Q: What does r2SCAN give for rhombohedral C3N6Sc2 (space group R-3c)?
A: The mean on-site force constant Φ_ii of Sc is 217 N/m, the mean on-site force constant Φ_ii of C is 897 N/m and the mean on-site force constant Φ_ii of N is 524 N/m.

Q: What does r2SCAN give for tetragonal P2Ru2Sr (space group I4/mmm)?
A: The mean on-site force constant Φ_ii of Sr is 58 N/m, the mean on-site force constant Φ_ii of Ru is 278 N/m and the mean on-site force constant Φ_ii of P is 208 N/m.

Task: estimate the r2SCAN+rVV10 result for triclinic AsF3O (space group P1).
Answer: mean on-site force constant Φ_ii of As 804 N/m, mean on-site force constant Φ_ii of O 318 N/m and mean on-site force constant Φ_ii of F 209 N/m

Task: estimate the r2SCAN result for cubic F6Rb2Si (space group Fm-3m).
Answer: mean on-site force constant Φ_ii of Rb 38 N/m, mean on-site force constant Φ_ii of Si 641 N/m and mean on-site force constant Φ_ii of F 173 N/m

Task: estimate the r2SCAN result for ScAl7N8 (space group Cm).
Answer: mean on-site force constant Φ_ii of Sc 369 N/m, mean on-site force constant Φ_ii of Al 330 N/m and mean on-site force constant Φ_ii of N 324 N/m

Task: estimate the r2SCAN result for YBiV2O8 (space group I-4m2).
Answer: mean on-site force constant Φ_ii of Y 185 N/m, mean on-site force constant Φ_ii of Bi 154 N/m, mean on-site force constant Φ_ii of V 788 N/m and mean on-site force constant Φ_ii of O 225 N/m

Task: estimate the r2SCAN+rVV10 result for cubic Br2Hg3Te2 (space group I2_13).
Answer: mean on-site force constant Φ_ii of Hg 82 N/m, mean on-site force constant Φ_ii of Te 119 N/m and mean on-site force constant Φ_ii of Br 29 N/m

Task: estimate the r2SCAN result for orthorhombic Ca2O4Pt (space group Pbam).
Answer: mean on-site force constant Φ_ii of Ca 156 N/m, mean on-site force constant Φ_ii of Pt 598 N/m and mean on-site force constant Φ_ii of O 196 N/m

Task: estimate the r2SCAN result for tetragonal Ag2BaGe2 (space group I4/mmm).
Answer: mean on-site force constant Φ_ii of Ba 75 N/m, mean on-site force constant Φ_ii of Ag 48 N/m and mean on-site force constant Φ_ii of Ge 86 N/m

Q: What does r2SCAN+U give for monoclinic Ba2F10Ni3 (space group C2/m)?
A: The mean on-site force constant Φ_ii of Ba is 95 N/m, the mean on-site force constant Φ_ii of Ni is 244 N/m and the mean on-site force constant Φ_ii of F is 103 N/m.

Q: What does r2SCAN+rVV10 give for triclinic AuF16H4Sb2 (space group P-1)?
A: The mean on-site force constant Φ_ii of Au is 227 N/m, the mean on-site force constant Φ_ii of Sb is 803 N/m, the mean on-site force constant Φ_ii of H is 188 N/m and the mean on-site force constant Φ_ii of F is 188 N/m.

Q: What does r2SCAN give for melilite-type Be2Dy2GeO7?
A: The mean on-site force constant Φ_ii of Dy is 223 N/m, the mean on-site force constant Φ_ii of Be is 282 N/m, the mean on-site force constant Φ_ii of Ge is 642 N/m and the mean on-site force constant Φ_ii of O is 268 N/m.

Q: What does r2SCAN give for ZnAl2Se3S (space group P1)?
A: The mean on-site force constant Φ_ii of Zn is 96 N/m, the mean on-site force constant Φ_ii of Al is 182 N/m, the mean on-site force constant Φ_ii of Se is 141 N/m and the mean on-site force constant Φ_ii of S is 149 N/m.

Task: estimate the r2SCAN result for monoclinic Ca2O8SnTi2 (space group C2/m).
Answer: mean on-site force constant Φ_ii of Ca 135 N/m, mean on-site force constant Φ_ii of Ti 349 N/m, mean on-site force constant Φ_ii of Sn 445 N/m and mean on-site force constant Φ_ii of O 203 N/m

Task: estimate the r2SCAN+U result for rhombohedral CrF6In (space group R-3).
Answer: mean on-site force constant Φ_ii of In 334 N/m, mean on-site force constant Φ_ii of Cr 451 N/m and mean on-site force constant Φ_ii of F 141 N/m

Task: estimate the r2SCAN+U+rVV10 result for Mn(AsF6)2 (space group P-1).
Answer: mean on-site force constant Φ_ii of Mn 149 N/m, mean on-site force constant Φ_ii of As 825 N/m and mean on-site force constant Φ_ii of F 192 N/m